Simulation summary

With rev-vdW-DF2, we obtain for CHC(C)C(CH₃)CO(ads) → CCC(CH₃)CO(ads) + CH(ads) on Ru(101̄5) (remark: not checked against measurements) a reaction energy E_rxn, non-interacting separate adsorbates of -0.32 eV. Calculations on the reaction Hf(MeCp)2Me(OMe) → Hf(MeCp)2(OMe)* + Me* (Hf(MeCp)2Me(OMe) = methoxo(methyl)bis(methylcyclopentadienyl)hafnium) at a full inhibitor layer of ethanol (bound by EtOH → C2H5O* + ½ H2; 6.7 per nm²) on clean W(110) (1.48 nm² cell) with r2SCAN+rVV10 (remark: not checked against measurements; a product has no bond to the surface, and might desorb; the inhibitors move aside, over an unknown barrier) yield a ΔE, separated reactants → adsorbed products of 0.37 eV.